When a neutral Sb vacancy (site 3 of 6) in GaAl5Sb6 [Pm] (24-atom cell) is calculated with PBE0, the computed gap between the highest occupied and lowest unoccupied levels is 0.000 eV.

We ran WC on neutral V_Ni in Ni2GeO4 [No. 227] (28-atom simulation cell) (remark: doubtful: the moment doesn't fit the electron count, so bands are partly filled on this k-mesh) and found that its computed gap between the highest occupied and lowest unoccupied levels is 0.000 eV.

We ran rSCAN on S substituting for As (3-fold site) in a sheet of As2Te3 (25% S) and found that its computed gap between the highest occupied and lowest unoccupied levels is 0.000 eV.

We ran PBE+D3(BJ) on As_Te (6-fold site) in InSbSeTe2 [No. 160] (1-in-14 replacement) and found that its computed gap between the highest occupied and lowest unoccupied levels is 0.000 eV.

We ran DFT (PBEsol) on In6SbAs2P3 [No. 157] and found that its computed gap between the highest occupied and lowest unoccupied levels is 0.000 eV.

We ran HSE06 hybrid DFT on Co substituting for Al in LiAlO2 [P41212] (1 in 8) and found that its computed gap between the highest occupied and lowest unoccupied levels is 3.602 eV, its total magnetization of the cell is 4 μB and its highest spin moment of any atom is 2.930 μB.

When SnGeS3Se [No. 12] is calculated with DFT-LDA, the computed gap between the highest occupied and lowest unoccupied levels is 0.059 eV.

When neutral V_In in In2Ga2P3Sb [No. 35] (32-atom simulation cell) is calculated with optB88-vdW, the computed gap between the highest occupied and lowest unoccupied levels is 0.000 eV.

We ran PBE+D3(BJ) on neutral V_S (site 1 of 3) in Mo4S3Se4Te [No. 156] (48-atom simulation cell) and found that its computed gap between the highest occupied and lowest unoccupied levels is 0.000 eV.

When a neutral Te-on-Mo antisite in WMoS2Te2 [P-6m2] (24-atom cell) is calculated with DFT-LDA, the computed gap between the highest occupied and lowest unoccupied levels is 0.000 eV.

When P_Si (site 1 of 12) in SnGe3Si12 [No. 8] (1-in-36 replacement) is calculated with DFT-LDA, the computed gap between the highest occupied and lowest unoccupied levels is 0.000 eV.

We ran DFT (PBE) on B_C in a sheet of C (doped with 12.5% boron) and found that its computed gap between the highest occupied and lowest unoccupied levels is 0.000 eV.

We ran vdW-DF-C09 on Al substituting for Si (next to 4 Ge) in SiGe [Amm2] (under -1.2% of biaxial strain in the (100) plane ({110} on the underlying cubic axes), 12.5% Al) and found that its computed gap between the highest occupied and lowest unoccupied levels is 0.000 eV.

When neutral V_P (next to 4 Al) in InAlP2 [No. 115] (32-atom simulation cell) is calculated with rSCAN, the computed gap between the highest occupied and lowest unoccupied levels is 0.000 eV.

We ran RPBE on neutral Si_i in Ge9Si [No. 8] (30-atom simulation cell) and found that its computed gap between the highest occupied and lowest unoccupied levels is 0.000 eV.

When N substituting for O (site 3 of 3) in Ta2O5 [Pmmn] (5% N) is calculated with HSE06@PBE, the computed gap between the highest occupied and lowest unoccupied levels is 2.439 eV.

We ran DFT (PBE) on Pt2NCl [No. 115] and found that its computed gap between the highest occupied and lowest unoccupied levels is 0.000 eV.

When Cr_Sn in HfSnS4 [No. 74] (1-in-4 replacement) is calculated with DFT (PBEsol), the computed gap between the highest occupied and lowest unoccupied levels is 0.000 eV.

When In_Sn in BeSnAs2 [No. 160] (1-in-7 replacement) is calculated with DFT (PBEsol), the computed gap between the highest occupied and lowest unoccupied levels is 0.000 eV.

When Pb_In (site 1 of 3) in In3GaSe3S [No. 156] (+3% biaxial strain in the (0001) plane (indexed on the ordered cell), 1 in 12) is calculated with PBE+D3 (remark: doubtful: the moment doesn't fit the electron count, so bands are partly filled on this k-mesh), the computed gap between the highest occupied and lowest unoccupied levels is 0.000 eV.

When HfSnS2Se2 [No. 8] is calculated with DFT (PBE), the computed gap between the highest occupied and lowest unoccupied levels is 0.016 eV.

When As_Sn (site 1 of 3) in Sn3Si5 [No. 25] (1-in-12 replacement) is calculated with DFT (PBE), the computed gap between the highest occupied and lowest unoccupied levels is 0.000 eV.

We ran WC on Sn_Ga in InGa3As4 [No. 215] (1-in-12 replacement) and found that its computed gap between the highest occupied and lowest unoccupied levels is 0.000 eV.

When N_O (1-fold site) in tetragonal PbTiO3 (doped with 16.7% nitrogen and biaxially strained by +0.5% in the (001) plane) is calculated with HSE06 hybrid DFT, the computed gap between the highest occupied and lowest unoccupied levels is 0.000 eV.